{"formula": "δ-TiH2", "case": "(110) slab, 6.2 Å film", "xc": "DFT-PBEsol", "DOS near EF (about ±0.2 eV) [states/eV per atom]": 0.622}
{"formula": "RbRu2Ge2", "sg": "Fddd", "xc": "DFT-PBE", "remark": "doubtful", "DOS near EF (about ±0.2 eV) [states/eV per atom]": 0.501}
{"formula": "Nb2CN", "sg": "#44", "case": "(100) slab, 9.0 Å film", "xc": "DFT-PBE", "DOS near EF (about ±0.2 eV) [states/eV per atom]": 0.609}
{"formula": "L12 LaPb3", "sg": "#221", "xc": "DFT-PBE", "DOS near EF (about ±0.2 eV) [states/eV per atom]": 0.713}